Computed values

compound	symmetry	system	method	remark	result
zinc-blende GaAs	F-43m	vacancy of As next to a vacancy of Ga, charge 0, atom: As with 3 Ga at 2.41 to 2.44 Å, 2.2 Å from the defect	r²SCAN ΔSCF	such values missed their lab check; one k-point can split like atoms by about 0.3 eV	ΔBE(As 3d) vs. defect-free bulk -0.76 eV; initial-state contribution to the As 3d core-level shift relative to the perfect crystal -0.74 eV; final-state contribution to the As 3d core-level shift relative to the perfect crystal -0.02 eV
the reaction SiFI* → SiF* + I* on Si-terminated TaSi2(10-12)	-	-	rev-vdW-DF2	this method missed its lab check	activation barrier relative to the adsorbed reactant 0.10 eV